First-principles data

NiCrSrAs₂ (I4̄m2) by r2SCAN -> unscreened plasma energy of free electrons 2.70 eV, least unscreened plasma energy over polarisations 2.58 eV, lowest plasmon 15.65 eV, sunlight absorbed by an opaque piece 60 %, daylight through a 10 nm film 36 %, width of hyperbolic range 0.00 eV